Computed values

Formula; Functional; Remark; Common logarithm of the desorption rate coefficient k_des in s⁻¹ at 200 °C; Common logarithm of the desorption rate coefficient k_des in s⁻¹ at 300 °C; Common logarithm of the desorption rate coefficient k_des in s⁻¹ at 400 °C
adsorbed HCN on Rh(211); detailed balance with unit sticking on optB88-vdW//rev-vdW-DF2; the same calculation in rev-vdW-DF2 missed its lab check on binding energies; -4.3; -0.6; 2.0
SiH3F adsorbed on Mo(110); detailed balance with unit sticking on r²SCAN+rVV10//rev-vdW-DF2; the same calculation in rev-vdW-DF2 missed its lab check on binding energies; -13.8; -8.5; -4.8